First-principles data

Calculations on an adlayer of PF3 on Al/Ir-terminated IrAl(110) (1.02 nm² cell) with RPBE//rev-vdW-DF2 (remark: not checked against measurements; a forced packing, past saturation) yield an average adsorption energy per adsorbate at a coverage of 6.8 nm⁻² (negative if bound) of 0.13 eV and an average adsorption energy per adsorbate at a coverage of 7.8 nm⁻² (negative if bound) of 1.03 eV.

Calculations on an adlayer of AlCl on Mo(111) (1.2 nm² cell) with RPBE//rev-vdW-DF2 (remark: not checked against measurements; at best metastable in rev-vdW-DF2) yield an average adsorption energy per adsorbate at a coverage of 0.8 nm⁻² (negative if bound) of -3.05 eV.

With r²SCAN+rVV10//rev-vdW-DF2, we obtain for the nickel (111) surface with adsorbed AlCl (slab area 0.85 × 10⁻¹⁴ cm² per cell) (remark: not checked against measurements) an average adsorption energy per adsorbate at a coverage of 1.2 nm⁻² (negative if bound) of -3.30 eV, an average adsorption energy per adsorbate at a coverage of 3.5 nm⁻² (negative if bound) of -3.43 eV, an average adsorption energy per adsorbate at a coverage of 4.7 nm⁻² (negative if bound) of -3.45 eV, an average adsorption energy per adsorbate at a coverage of 5.9 nm⁻² (negative if bound) of -3.47 eV, an average adsorption energy per adsorbate at a coverage of 7.1 nm⁻² (negative if bound) of -3.51 eV and an average adsorption energy per adsorbate at a coverage of 8.3 nm⁻² (negative if bound) of -3.49 eV.

With optB88-vdW//rev-vdW-DF2, we obtain for chd (1,3-cyclohexadiene) adsorbed on Ir(111) (1.03 nm² cell, chd: 1,3-cyclohexadiene) (remark: not checked against measurements; at best metastable in rev-vdW-DF2; a forced packing, past saturation) an average adsorption energy per adsorbate at a coverage of 3.9 nm⁻² (negative if bound) of -1.24 eV.

With RPBE//rev-vdW-DF2, we obtain for atomic Zn adlayer on Rh(111) (slab area 1.01 × 10⁻¹⁴ cm² per cell) (remark: not checked against measurements) an average adsorption energy per adsorbate at a coverage of 1.0 nm⁻² (negative if bound) of -1.21 eV, an average adsorption energy per adsorbate at a coverage of 15.9 nm⁻² (negative if bound) of -1.46 eV and an average adsorption energy per adsorbate at a coverage of 18.9 nm⁻² (negative if bound) of -1.13 eV.

Calculations on an adlayer of CO on N-terminated ε-TaN(10-11) (1.12 nm² cell) with optB88-vdW//rev-vdW-DF2 (remark: not checked against measurements; at best metastable in rev-vdW-DF2; lies above a mixture of thinner and denser layers in rev-vdW-DF2) yield an average adsorption energy per adsorbate at a coverage of 11.6 nm⁻² (negative if bound) of -1.05 eV and an average adsorption energy per adsorbate at a coverage of 12.5 nm⁻² (negative if bound) of -0.95 eV.

Calculations on IrSi(011) (Si termination, axes b < a < c) with a CH3 adlayer (slab area 1.57 × 10⁻¹⁴ cm² per cell) with r²SCAN+rVV10//rev-vdW-DF2 (remark: not checked against measurements; the surface itself rearranges; a forced packing, past saturation) yield an average adsorption energy per adsorbate at a coverage of 12.7 nm⁻² (negative if bound) of -1.39 eV.

With rev-vdW-DF2, we obtain for the ruthenium (10-15) surface with adsorbed NH3 (slab area 1.35 × 10⁻¹⁴ cm² per cell) (remark: the program warned about an electronic state) an average adsorption energy per adsorbate at a coverage of 7.4 nm⁻² (negative if bound) of -0.80 eV.

Calculations on an adlayer of NO on W(110) (1.14 nm² cell) with rev-vdW-DF2 (remark: a forced packing, past saturation) yield an average adsorption energy per adsorbate at a coverage of 18.4 nm⁻² (negative if bound) of -1.88 eV.

With RPBE//rev-vdW-DF2, we obtain for an adlayer of chd on Al-terminated RuAl(100) (1.07 nm² cell, chd: 1,3-cyclohexadiene) (remark: not checked against measurements; a forced packing, past saturation) an average adsorption energy per adsorbate at a coverage of 3.7 nm⁻² (negative if bound) of 0.39 eV.

Calculations on an adlayer of NH3 on Si/Ti-terminated Ti5Si3(0001) (1.44 nm² cell) with optB88-vdW//rev-vdW-DF2 (remark: not checked against measurements; the program warned about an electronic state) yield an average adsorption energy per adsorbate at a coverage of 0.7 nm⁻² (negative if bound) of -1.26 eV, an average adsorption energy per adsorbate at a coverage of 2.8 nm⁻² (negative if bound) of -1.11 eV and an average adsorption energy per adsorbate at a coverage of 4.2 nm⁻² (negative if bound) of -1.03 eV.

Calculations on an adlayer of vtms on Cu(111) (1.41 nm² cell, vtms: vinyltrimethylsilane, SiC5H12) with RPBE//rev-vdW-DF2 (remark: not checked against measurements) yield an average adsorption energy per adsorbate at a coverage of 0.7 nm⁻² (negative if bound) of 0.57 eV, an average adsorption energy per adsorbate at a coverage of 1.4 nm⁻² (negative if bound) of 0.60 eV and an average adsorption energy per adsorbate at a coverage of 2.1 nm⁻² (negative if bound) of 0.69 eV.

Calculations on an adlayer of CO on Co/Si-terminated CoSi2(110) (1.21 nm² cell) with RPBE//rev-vdW-DF2 (remark: not checked against measurements) yield an average adsorption energy per adsorbate at a coverage of 9.9 nm⁻² (negative if bound) of -0.88 eV and an average adsorption energy per adsorbate at a coverage of 10.7 nm⁻² (negative if bound) of -0.72 eV.

Calculations on AlCl-covered Al/Ni-terminated NiAl(110) (slab area 0.94 × 10⁻¹⁴ cm² per cell) with r²SCAN+rVV10//rev-vdW-DF2 (remark: not checked against measurements; a forced packing, past saturation) yield an average adsorption energy per adsorbate at a coverage of 12.8 nm⁻² (negative if bound) of -1.99 eV.

With rev-vdW-DF2, we obtain for an adlayer of NO on Ni/Si-terminated NiSi(010) (axes b < a < c) (1.16 nm² cell) (remark: not checked against measurements; the surface itself rearranges) an average adsorption energy per adsorbate at a coverage of 8.7 nm⁻² (negative if bound) of -1.91 eV and an average adsorption energy per adsorbate at a coverage of 10.4 nm⁻² (negative if bound) of -1.78 eV.

With RPBE//rev-vdW-DF2, we obtain for CH3 adsorbed on Ru/Si-terminated CsCl-type RuSi(110) (slab area 0.97 × 10⁻¹⁴ cm² per cell) (remark: not checked against measurements) an average adsorption energy per adsorbate at a coverage of 10.3 nm⁻² (negative if bound) of -0.87 eV.

With RPBE//rev-vdW-DF2, we obtain for the C6H6 adlayer on the Mo/N-terminated β-Mo2N(001) surface (slab area 1.62 × 10⁻¹⁴ cm² per cell) (remark: not checked against measurements; at best metastable in rev-vdW-DF2; a forced packing, past saturation) an average adsorption energy per adsorbate at a coverage of 3.1 nm⁻² (negative if bound) of 0.38 eV and an average adsorption energy per adsorbate at a coverage of 3.7 nm⁻² (negative if bound) of 0.96 eV.

Calculations on an adlayer of AlCl on Al/Rh-terminated RhAl(110) (1.01 nm² cell) with rev-vdW-DF2 (remark: not checked against measurements; the surface itself rearranges) yield an average adsorption energy per adsorbate at a coverage of 9.9 nm⁻² (negative if bound) of -2.54 eV and an average adsorption energy per adsorbate at a coverage of 10.9 nm⁻² (negative if bound) of -2.28 eV.

With rev-vdW-DF2, we obtain for the C6H6* adlayer on C49-TiSi2(021) (Si termination, a < c < b) (slab area 1.36 × 10⁻¹⁴ cm² per cell) (remark: not checked against measurements) an average adsorption energy per adsorbate at a coverage of 0.7 nm⁻² (negative if bound) of -0.49 eV, an average adsorption energy per adsorbate at a coverage of 1.5 nm⁻² (negative if bound) of -0.49 eV, an average adsorption energy per adsorbate at a coverage of 2.2 nm⁻² (negative if bound) of -0.48 eV and an average adsorption energy per adsorbate at a coverage of 2.9 nm⁻² (negative if bound) of -0.49 eV.

Calculations on AlCl-covered Al/Sc-terminated Al3Sc(111) (slab area 1.16 × 10⁻¹⁴ cm² per cell) with rev-vdW-DF2 (remark: not checked against measurements) yield an average adsorption energy per adsorbate at a coverage of 0.9 nm⁻² (negative if bound) of -2.00 eV and an average adsorption energy per adsorbate at a coverage of 10.3 nm⁻² (negative if bound) of -1.98 eV.

With RPBE//rev-vdW-DF2, we obtain for a layer of CH3 adsorbed on the molybdenum/silicon-terminated (110) face of tetragonal-phase MoSi2 (slab area 1.25 × 10⁻¹⁴ cm² per cell) (remark: not checked against measurements; lies above a mixture of thinner and denser layers in rev-vdW-DF2) an average adsorption energy per adsorbate at a coverage of 3.2 nm⁻² (negative if bound) of -1.48 eV.

Calculations on an adlayer of CO on Si-terminated Mo3Si(110) (1.35 nm² cell) with RPBE//rev-vdW-DF2 (remark: not checked against measurements; lies above a mixture of thinner and denser layers in rev-vdW-DF2) yield an average adsorption energy per adsorbate at a coverage of 6.7 nm⁻² (negative if bound) of -1.07 eV, an average adsorption energy per adsorbate at a coverage of 7.4 nm⁻² (negative if bound) of -0.95 eV and an average adsorption energy per adsorbate at a coverage of 8.9 nm⁻² (negative if bound) of -0.77 eV.

With r²SCAN+rVV10//rev-vdW-DF2, we obtain for an adlayer of NO on Al-terminated Al3Ti(110) (1.4 nm² cell) (remark: not checked against measurements) an average adsorption energy per adsorbate at a coverage of 0.7 nm⁻² (negative if bound) of -3.02 eV.

With rev-vdW-DF2, we obtain for PF3 on Ni-terminated delta-Ni2Si(100), cell setting b < a < c (slab area 1.05 × 10⁻¹⁴ cm² per cell) (remark: not checked against measurements) an average adsorption energy per adsorbate at a coverage of 1.0 nm⁻² (negative if bound) of -1.64 eV, an average adsorption energy per adsorbate at a coverage of 1.9 nm⁻² (negative if bound) of -1.64 eV, an average adsorption energy per adsorbate at a coverage of 2.9 nm⁻² (negative if bound) of -1.63 eV, an average adsorption energy per adsorbate at a coverage of 3.8 nm⁻² (negative if bound) of -1.59 eV, an average adsorption energy per adsorbate at a coverage of 4.8 nm⁻² (negative if bound) of -1.45 eV and an average adsorption energy per adsorbate at a coverage of 5.7 nm⁻² (negative if bound) of -1.30 eV.

Calculations on a CH3 adlayer on the Al-terminated γ-TiAl(110) surface (slab area 1.37 × 10⁻¹⁴ cm² per cell) with optB88-vdW//rev-vdW-DF2 (remark: not checked against measurements) yield an average adsorption energy per adsorbate at a coverage of 0.7 nm⁻² (negative if bound) of -1.89 eV.

With r²SCAN+rVV10//rev-vdW-DF2, we obtain for an adlayer of C6H6 on Si-terminated tetragonal WSi2(112) (1.66 nm² cell) (remark: not checked against measurements; at best metastable in rev-vdW-DF2; a forced packing, past saturation) an average adsorption energy per adsorbate at a coverage of 4.8 nm⁻² (negative if bound) of 0.90 eV.

With optB88-vdW//rev-vdW-DF2, we obtain for an overlayer of CH3 on Al-terminated Al3Ta(110) (slab area 1.4 × 10⁻¹⁴ cm² per cell) (remark: not checked against measurements) an average adsorption energy per adsorbate at a coverage of 0.7 nm⁻² (negative if bound) of -2.14 eV, an average adsorption energy per adsorbate at a coverage of 2.9 nm⁻² (negative if bound) of -2.08 eV, an average adsorption energy per adsorbate at a coverage of 4.3 nm⁻² (negative if bound) of -2.04 eV, an average adsorption energy per adsorbate at a coverage of 5.7 nm⁻² (negative if bound) of -1.97 eV, an average adsorption energy per adsorbate at a coverage of 7.2 nm⁻² (negative if bound) of -1.91 eV and an average adsorption energy per adsorbate at a coverage of 8.6 nm⁻² (negative if bound) of -1.81 eV.

With r²SCAN+rVV10//rev-vdW-DF2, we obtain for NO-covered Hf/N-terminated HfN(100) (slab area 1.03 × 10⁻¹⁴ cm² per cell) (remark: not checked against measurements; may be too high, as it was run without spin) an average adsorption energy per adsorbate at a coverage of 1.0 nm⁻² (negative if bound) of -3.33 eV, an average adsorption energy per adsorbate at a coverage of 1.9 nm⁻² (negative if bound) of -3.32 eV, an average adsorption energy per adsorbate at a coverage of 2.9 nm⁻² (negative if bound) of -3.31 eV, an average adsorption energy per adsorbate at a coverage of 3.9 nm⁻² (negative if bound) of -3.20 eV and an average adsorption energy per adsorbate at a coverage of 4.9 nm⁻² (negative if bound) of -2.99 eV.

With RPBE//rev-vdW-DF2, we obtain for AlCl(ads) on θ-phase CuAl2(001), Al termination (slab area 1.46 × 10⁻¹⁴ cm² per cell) (remark: not checked against measurements; lies above a mixture of thinner and denser layers in rev-vdW-DF2) an average adsorption energy per adsorbate at a coverage of 5.5 nm⁻² (negative if bound) of -1.46 eV and an average adsorption energy per adsorbate at a coverage of 6.8 nm⁻² (negative if bound) of -1.45 eV.

With r²SCAN+rVV10//rev-vdW-DF2, we obtain for an overlayer of CH3 on Si-terminated NiSi2(111) (slab area 1.15 × 10⁻¹⁴ cm² per cell) (remark: not checked against measurements; may be far too high, as forms that rebuild the surface were set aside) an average adsorption energy per adsorbate at a coverage of 10.4 nm⁻² (negative if bound) of -1.94 eV.

With r²SCAN+rVV10//rev-vdW-DF2, we obtain for the CO(ads) layer on TiSi(210) (Si-term., b < c < a) (slab area 0.97 × 10⁻¹⁴ cm² per cell) (remark: not checked against measurements; a forced packing, past saturation) an average adsorption energy per adsorbate at a coverage of 14.4 nm⁻² (negative if bound) of -0.81 eV.

Calculations on an adlayer of iPr-dad on Co/Si-terminated CoSi(100) (1.56 nm² cell, iPr-dad: 1,4-diisopropyl-1,4-diazabutadiene) with optB88-vdW//rev-vdW-DF2 (remark: not checked against measurements; a forced packing, past saturation) yield an average adsorption energy per adsorbate at a coverage of 3.2 nm⁻² (negative if bound) of -0.66 eV.